{"compound": "hexagonal Ti3V2Si3", "space_group": "P63/mcm", "method": "PBEsol, Reuss's bound at 300 K", "PBEsol Reuss bulk modulus KR at 300 K [GPa]": 166.7}